Computed values

## NH3* + F* -> NH2* + HF* on Ir (211)
harmonic transition-state theory on rev-vdW-DF2 results
remark: this method missed its lab check on barriers; a lower minimum lies just before the saddle
base-10 logarithm of the per-site forward rate constant in s⁻¹ at 200 °C and unit coverages: 5.0
base-10 logarithm of the per-site forward rate constant in s⁻¹ at 300 °C and unit coverages: 6.4
base-10 logarithm of the per-site forward rate constant in s⁻¹ at 400 °C and unit coverages: 7.3

## CH2CHC(C)O* + O* -> CHCHC(C)O* + OH* on Ru (10-15)
harmonic transition-state theory on RPBE//rev-vdW-DF2 results
base-10 logarithm of the per-site forward rate constant in s⁻¹ at 200 °C and unit coverages: -7.1
base-10 logarithm of the per-site forward rate constant in s⁻¹ at 300 °C and unit coverages: -3.6
base-10 logarithm of the per-site forward rate constant in s⁻¹ at 400 °C and unit coverages: -1.2
log₁₀(k_−1/s⁻¹), reverse step, per site with θ = 1 for each reacting adsorbate, T = 300 °C: 1.5

## Co(CH2CHCH)(a) → Co(a) + CH2CHCH(a) on the CoAl(110) surface terminated by both Al and Co
harmonic transition-state theory on r2SCAN+rVV10//rev-vdW-DF2 results
remark: the same calculation in rev-vdW-DF2 missed its lab check on barriers; the energy of spin polarization is rev-vdW-DF2's; the program warned about an electronic state; may be too high, as its change with spin is borrowed; the slab's lower magnetic state isn't used
log10(k_f/s⁻¹) at 200 °C: 8.8
log10(k_f/s⁻¹) at 300 °C: 9.4
log10(k_f/s⁻¹) at 400 °C: 9.9
log₁₀(k_−1/s⁻¹), reverse step, per site with θ = 1 for each reacting adsorbate, T = 300 °C: 9.2

## the reaction Al(CH2CHCH2)Cl* → AlCl* + CH2CHCH2* on Al/Rh-terminated RhAl(110)
harmonic transition-state theory on optB88-vdW//rev-vdW-DF2 results
remark: the same calculation in rev-vdW-DF2 missed its lab check on barriers
log10(k_f/s⁻¹) at 200 °C: 8.9
log10(k_f/s⁻¹) at 300 °C: 9.5
log10(k_f/s⁻¹) at 400 °C: 9.8
log₁₀(k_−1/s⁻¹), reverse step, per site with θ = 1 for each reacting adsorbate, T = 300 °C: 7.5

## the reaction Si(CH3)2(OC(CH3)(CHC(CH3)(O)))* → Si(CH3)(OC(CH3)(CHC(CH3)(O)))* + CH3* on Mo(110)
harmonic transition-state theory on optB88-vdW//rev-vdW-DF2 results
remark: the same calculation in rev-vdW-DF2 missed its lab check on barriers
log10(k_f/s⁻¹) at 200 °C: 7.8
log10(k_f/s⁻¹) at 300 °C: 8.7
log10(k_f/s⁻¹) at 400 °C: 9.3
log₁₀(k_−1/s⁻¹), reverse step, per site with θ = 1 for each reacting adsorbate, T = 300 °C: 5.2

## the reaction Ti(CH3CH(CH3)O)(NH3)* → Ti(CH3CH(CH3)OH)(NH2)* on N/Ti-terminated TiN(100)
harmonic transition-state theory on RPBE//rev-vdW-DF2 results
remark: a reactant or product has no intact minimum
log10(k_f/s⁻¹) at 200 °C: 1.8
log10(k_f/s⁻¹) at 300 °C: 3.6
log10(k_f/s⁻¹) at 400 °C: 4.9

## reaction Al(N(CH3)2)3Cl* → Al(N(CH3)2)2Cl* + N(CH3)2* on Al-terminated θ-CuAl2(001)
harmonic transition-state theory on r2SCAN+rVV10//rev-vdW-DF2 results
remark: the same calculation in rev-vdW-DF2 missed its lab check on barriers
log10(k_f/s⁻¹) at 200 °C: 6.5
log10(k_f/s⁻¹) at 300 °C: 7.5
log10(k_f/s⁻¹) at 400 °C: 8.3
log₁₀(k_−1/s⁻¹), reverse step, per site with θ = 1 for each reacting adsorbate, T = 300 °C: 3.7

## surface reaction Al(N(CH3)2)Cl(ads) → AlCl(ads) + N(CH3)2(ads) on Al-terminated γ-TiAl(110)
harmonic transition-state theory on r2SCAN+rVV10//rev-vdW-DF2 results
remark: the same calculation in rev-vdW-DF2 missed its lab check on barriers; the slab's lower magnetic state isn't used
log10(k_f/s⁻¹) at 200 °C: 2.9
log10(k_f/s⁻¹) at 300 °C: 4.8
log10(k_f/s⁻¹) at 400 °C: 6.1
log₁₀(k_−1/s⁻¹), reverse step, per site with θ = 1 for each reacting adsorbate, T = 300 °C: 8.5

## the reaction CC(O)CHCO* → CHC(C)O* + CO* on Rh(211)
harmonic transition-state theory on r2SCAN+rVV10//rev-vdW-DF2 results
remark: the same calculation in rev-vdW-DF2 missed its lab check on barriers; the slab's lower magnetic state isn't used
log10(k_f/s⁻¹) at 200 °C: 8.0
log10(k_f/s⁻¹) at 300 °C: 9.1
log10(k_f/s⁻¹) at 400 °C: 9.9
log₁₀(k_−1/s⁻¹), reverse step, per site with θ = 1 for each reacting adsorbate, T = 300 °C: 0.4

## SiBrCl2* dissociation into SiCl2* and Br* on the Si-terminated C49-TiSi2(021) surface (a < c < b)
harmonic transition-state theory on r2SCAN+rVV10//rev-vdW-DF2 results
remark: the same calculation in rev-vdW-DF2 missed its lab check on barriers
log10(k_f/s⁻¹) at 200 °C: 7.9
log10(k_f/s⁻¹) at 300 °C: 8.8
log10(k_f/s⁻¹) at 400 °C: 9.4
log₁₀(k_−1/s⁻¹), reverse step, per site with θ = 1 for each reacting adsorbate, T = 300 °C: 2.0

## *CHCHCCH decomposition to *CHCHC + *CH over the Ni/Si-terminated (010) facet of NiSi (lattice constants b < a < c)
harmonic transition-state theory on optB88-vdW//rev-vdW-DF2 results
remark: the same calculation in rev-vdW-DF2 missed its lab check on barriers; a much lower path may exist
log10(k_f/s⁻¹) at 200 °C: -6.9
log10(k_f/s⁻¹) at 300 °C: -3.4
log10(k_f/s⁻¹) at 400 °C: -1.0
log₁₀(k_−1/s⁻¹), reverse step, per site with θ = 1 for each reacting adsorbate, T = 300 °C: -4.1

## Langmuir–Hinshelwood step SiI(a) + H(a) → HI(a) + Si(a) on the Ni-terminated (100) face of delta-phase Ni2Si (cell edges ordered b < a < c)
harmonic transition-state theory on r2SCAN+rVV10//rev-vdW-DF2 results
remark: the same calculation in rev-vdW-DF2 missed its lab check on barriers; a bond is so stretched that an adsorbate may be little more than its pieces; a lower path, on which other bonds change too, may exist
base-10 logarithm of the per-site forward rate constant in s⁻¹ at 200 °C and unit coverages: -2.1
base-10 logarithm of the per-site forward rate constant in s⁻¹ at 300 °C and unit coverages: 0.5
base-10 logarithm of the per-site forward rate constant in s⁻¹ at 400 °C and unit coverages: 2.3

## CH3CH(CH3)NC(CH3)NC(CH2)CH3(ads) → CH3CH(CH2)NC(CH3)NC(CH2)CH3(ads) + H(ads) on the Cu(111) surface
harmonic transition-state theory on optB88-vdW//rev-vdW-DF2 results
remark: the same calculation in rev-vdW-DF2 missed its lab check on barriers
log10(k_f/s⁻¹) at 200 °C: -1.1
log10(k_f/s⁻¹) at 300 °C: 1.2
log10(k_f/s⁻¹) at 400 °C: 2.9
log₁₀(k_−1/s⁻¹), reverse step, per site with θ = 1 for each reacting adsorbate, T = 300 °C: 7.1

## the reaction cyclo[CCHCHCHCH]* → cyclo[CCCHCHCH]* + H* on Al/Sc-terminated Al3Sc(111)
harmonic transition-state theory on RPBE//rev-vdW-DF2 results
log10(k_f/s⁻¹) at 200 °C: -0.2
log10(k_f/s⁻¹) at 300 °C: 2.1
log10(k_f/s⁻¹) at 400 °C: 3.8
log₁₀(k_−1/s⁻¹), reverse step, per site with θ = 1 for each reacting adsorbate, T = 300 °C: 1.7

## the reaction CH2NH2* → CH2* + NH2* on Co/Si-terminated CoSi(100)
harmonic transition-state theory on rev-vdW-DF2 results
remark: this method missed its lab check on barriers
log10(k_f/s⁻¹) at 200 °C: 4.2
log10(k_f/s⁻¹) at 300 °C: 5.9
log10(k_f/s⁻¹) at 400 °C: 7.2
log₁₀(k_−1/s⁻¹), reverse step, per site with θ = 1 for each reacting adsorbate, T = 300 °C: 2.2

## the reaction SiF2CH3* → CH3* + SiF2* on Ru/Si-terminated CsCl-type RuSi(110)
harmonic transition-state theory on r2SCAN+rVV10//rev-vdW-DF2 results
remark: the same calculation in rev-vdW-DF2 missed its lab check on barriers
log10(k_f/s⁻¹) at 200 °C: 1.0
log10(k_f/s⁻¹) at 300 °C: 3.0
log10(k_f/s⁻¹) at 400 °C: 4.4
log₁₀(k_−1/s⁻¹), reverse step, per site with θ = 1 for each reacting adsorbate, T = 300 °C: 8.1

## splitting of chemisorbed WO2I into adsorbed WOI and an oxygen adatom on Si-terminated WSi2(112) with the tetragonal structure
harmonic transition-state theory on rev-vdW-DF2 results
remark: this method missed its lab check on barriers; the saddle has no imaginary mode on a rigid slab
log10(k_f/s⁻¹) at 200 °C: 0.4
log10(k_f/s⁻¹) at 300 °C: 2.6
log10(k_f/s⁻¹) at 400 °C: 4.1

## HfHN* → HfN* + H* on the Hf/N-terminated HfN(100) surface
harmonic transition-state theory on rev-vdW-DF2 results
remark: this method missed its lab check on barriers; the program warned about an electronic state
log10(k_f/s⁻¹) at 200 °C: 5.1
log10(k_f/s⁻¹) at 300 °C: 6.5
log10(k_f/s⁻¹) at 400 °C: 7.5
log₁₀(k_−1/s⁻¹), reverse step, per site with θ = 1 for each reacting adsorbate, T = 300 °C: 10.2

## the reaction CCCCC* → CCCC* + C* on Si-terminated PtSi(011) (axes b < a < c)
harmonic transition-state theory on r2SCAN+rVV10//rev-vdW-DF2 results
remark: the same calculation in rev-vdW-DF2 missed its lab check on barriers; a much lower path may exist
log10(k_f/s⁻¹) at 200 °C: -11.6
log10(k_f/s⁻¹) at 300 °C: -7.3
log10(k_f/s⁻¹) at 400 °C: -4.3
log₁₀(k_−1/s⁻¹), reverse step, per site with θ = 1 for each reacting adsorbate, T = 300 °C: 0.7

## bond scission of adsorbed CH3NCH2 that gives CH3N* and CH2* on the Al-terminated (110) surface of Al3Ta
harmonic transition-state theory on rev-vdW-DF2 results
remark: this method missed its lab check on barriers
log10(k_f/s⁻¹) at 200 °C: 4.1
log10(k_f/s⁻¹) at 300 °C: 5.8
log10(k_f/s⁻¹) at 400 °C: 7.1
log₁₀(k_−1/s⁻¹), reverse step, per site with θ = 1 for each reacting adsorbate, T = 300 °C: -1.1
log10 of the reaction probability per gas-surface collision at 300 °C: 0.0

## reaction step from WF5* and AlH3F* to WHF5* and AlH2F* on the W(110) facet
harmonic transition-state theory on r2SCAN+rVV10//rev-vdW-DF2 results
remark: the same calculation in rev-vdW-DF2 missed its lab check on barriers; only an estimate, as no saddle converged; further bonds break past the saddle
base-10 logarithm of the per-site forward rate constant in s⁻¹ at 200 °C and unit coverages: 2.2
base-10 logarithm of the per-site forward rate constant in s⁻¹ at 300 °C and unit coverages: 4.1
base-10 logarithm of the per-site forward rate constant in s⁻¹ at 400 °C and unit coverages: 5.4
log₁₀(k_−1/s⁻¹), reverse step, per site with θ = 1 for each reacting adsorbate, T = 300 °C: 12.7

## the reaction Ti(N(CH3)2)2Cl2* + H* → Ti(N(CH3)2)Cl2* + HN(CH3)2* on Al-terminated Al3Ti(110)
harmonic transition-state theory on rev-vdW-DF2 results
remark: this method missed its lab check on barriers
base-10 logarithm of the per-site forward rate constant in s⁻¹ at 200 °C and unit coverages: 1.8
base-10 logarithm of the per-site forward rate constant in s⁻¹ at 300 °C and unit coverages: 4.1
base-10 logarithm of the per-site forward rate constant in s⁻¹ at 400 °C and unit coverages: 5.7
log₁₀(k_−1/s⁻¹), reverse step, per site with θ = 1 for each reacting adsorbate, T = 300 °C: 3.0

## surface reaction SiH4_ads → SiH3_ads + H_ads on tetragonal MoSi2(110) terminated by both Mo and Si atoms
harmonic transition-state theory on rev-vdW-DF2 results
remark: this method missed its lab check on barriers
log10(k_f/s⁻¹) at 200 °C: 12.8
log10(k_f/s⁻¹) at 300 °C: 12.9
log10(k_f/s⁻¹) at 400 °C: 12.9
log₁₀(k_−1/s⁻¹), reverse step, per site with θ = 1 for each reacting adsorbate, T = 300 °C: 12.8
log10 of the reaction probability per gas-surface collision at 300 °C: 0.0

## dissociation AlI* → Al* + I* on Al/Ni-terminated NiAl(110)
harmonic transition-state theory on RPBE//rev-vdW-DF2 results
log10(k_f/s⁻¹) at 200 °C: 2.3
log10(k_f/s⁻¹) at 300 °C: 4.1
log10(k_f/s⁻¹) at 400 °C: 5.3
log₁₀(k_−1/s⁻¹), reverse step, per site with θ = 1 for each reacting adsorbate, T = 300 °C: 11.5
log10 of the reaction probability per gas-surface collision at 300 °C: 0.0

## the reaction CH3N(CH2)CHCN(CH3)CH3* → CH3N(CH)CHCN(CH3)CH3* + H* on Co(0001)
harmonic transition-state theory on rev-vdW-DF2 results
remark: this method missed its lab check on barriers
log10(k_f/s⁻¹) at 200 °C: 8.8
log10(k_f/s⁻¹) at 300 °C: 9.6
log10(k_f/s⁻¹) at 400 °C: 10.1
log₁₀(k_−1/s⁻¹), reverse step, per site with θ = 1 for each reacting adsorbate, T = 300 °C: 7.9

## surface reaction Ru(C2H5)F4* + H* → RuF4* + C2H6* on the Al-terminated RuAl(100) surface
harmonic transition-state theory on optB88-vdW//rev-vdW-DF2 results
remark: the same calculation in rev-vdW-DF2 missed its lab check on barriers; the saddle is only one stage's, and another may be higher; a much lower path may exist; DFT didn't follow the whole path
base-10 logarithm of the per-site forward rate constant in s⁻¹ at 200 °C and unit coverages: -2.8
base-10 logarithm of the per-site forward rate constant in s⁻¹ at 300 °C and unit coverages: -0.1
base-10 logarithm of the per-site forward rate constant in s⁻¹ at 400 °C and unit coverages: 1.8
log₁₀(k_−1/s⁻¹), reverse step, per site with θ = 1 for each reacting adsorbate, T = 300 °C: -3.0

## the reaction Nb(CH3)Cl* → Nb(CH3)* + Cl* on Si-terminated NbSi2(10-12)
harmonic transition-state theory on RPBE//rev-vdW-DF2 results
log10(k_f/s⁻¹) at 200 °C: 6.7
log10(k_f/s⁻¹) at 300 °C: 7.9
log10(k_f/s⁻¹) at 400 °C: 8.8
log₁₀(k_−1/s⁻¹), reverse step, per site with θ = 1 for each reacting adsorbate, T = 300 °C: 8.8

## surface reaction NH3* + F* → NH2* + HF* on the Si-terminated TaSi2(10-12) surface
harmonic transition-state theory on r2SCAN+rVV10//rev-vdW-DF2 results
remark: the same calculation in rev-vdW-DF2 missed its lab check on barriers; the saddle is mainly another motion than the bond's breaking
base-10 logarithm of the per-site forward rate constant in s⁻¹ at 200 °C and unit coverages: -0.6
base-10 logarithm of the per-site forward rate constant in s⁻¹ at 300 °C and unit coverages: 1.8
base-10 logarithm of the per-site forward rate constant in s⁻¹ at 400 °C and unit coverages: 3.4
log₁₀(k_−1/s⁻¹), reverse step, per site with θ = 1 for each reacting adsorbate, T = 300 °C: 5.7

## reaction Ni(iPr-dad)2* + O* → Ni(CH3CH(CH3)NCHCHNC(CH3)CH3)(iPr-dad)* + OH* on Ni(111), iPr-dad: 1,4-diisopropyl-1,4-diazabutadiene
harmonic transition-state theory on RPBE//rev-vdW-DF2 results
remark: a lower minimum lies just before the saddle
base-10 logarithm of the per-site forward rate constant in s⁻¹ at 200 °C and unit coverages: 2.2
base-10 logarithm of the per-site forward rate constant in s⁻¹ at 300 °C and unit coverages: 3.8
base-10 logarithm of the per-site forward rate constant in s⁻¹ at 400 °C and unit coverages: 4.9

## Ta(NH2)F4(ads) → Ta(NH2)F3(ads) + F(ads) on ε-TaN(10-11) (N termination)
harmonic transition-state theory on rev-vdW-DF2 results
remark: this method missed its lab check on barriers
log10(k_f/s⁻¹) at 200 °C: 10.1
log10(k_f/s⁻¹) at 300 °C: 10.6
log10(k_f/s⁻¹) at 400 °C: 11.0
log₁₀(k_−1/s⁻¹), reverse step, per site with θ = 1 for each reacting adsorbate, T = 300 °C: 1.4

## bond scission of adsorbed CoH(PF3) that gives CoH* and PF3* on the Si-terminated (111) surface of CoSi2
harmonic transition-state theory on RPBE//rev-vdW-DF2 results
remark: the barrier may be too low, as DFT didn't follow the whole path
log10(k_f/s⁻¹) at 200 °C: -0.3
log10(k_f/s⁻¹) at 300 °C: 2.2
log10(k_f/s⁻¹) at 400 °C: 4.0
log₁₀(k_−1/s⁻¹), reverse step, per site with θ = 1 for each reacting adsorbate, T = 300 °C: 7.9

## reaction Ir(Me-amd)(CO)2* → Ir(CO)2* + Me-amd* on Si-terminated IrSi(011) (axes b < a < c), Me-amd: N,N'-dimethylacetamidinate
harmonic transition-state theory on RPBE//rev-vdW-DF2 results
log10(k_f/s⁻¹) at 200 °C: 10.0
log10(k_f/s⁻¹) at 300 °C: 10.5
log10(k_f/s⁻¹) at 400 °C: 10.8
log₁₀(k_−1/s⁻¹), reverse step, per site with θ = 1 for each reacting adsorbate, T = 300 °C: -2.0
log10 of the reaction probability per gas-surface collision at 300 °C: 0.0